Calculated properties

Ni3Cd2Sn2 (No. 12), (110) surface, thickness t = 7.7 Å; LDA; E_vac − EF: 4.31 eV
PtNiGe2 (No. 31), (100) surface, thickness t = 5.4 Å; optB86b-vdW; density of states within about 0.2 eV of the Fermi energy: 0.540 states/eV per atom
ordered TiSi0.5Ge0.5 (No. 6), point defect V_Ti (q = 0) (site 6 of 8), 32-atom supercell, elemental reference states; PBEsol; E_f: 1.84 eV
SnCu, thin (10-10)-oriented layer, ca. 11 Å thick, outermost tin exchanged for aluminum; PBEsol; E_vac − EF: 4.31 eV
rhombohedral CrCl3, two-dimensional structure, 2 ML; LDA; largest atomic spin magnetic moment: 2.737 μ_B
Ta2MoReS8 (No. 8); PBE+D3(BJ); enthalpy of formation: -1.03 eV atom⁻¹
Y3Au4 (R-3), neutral N interstitial, 28-atom cell; r2SCAN; density of states within about 0.4 eV of the Fermi energy: 0.545 states/eV per atom
Fe2Co4Ni (No. 12), (100) surface, thickness t = 9.9 Å; PBEsol; mean nearest-neighbour distance: 2.411 Å; height difference between the highest and lowest nuclei in the film: 9.038 Å; smallest interatomic separation: 2.389 Å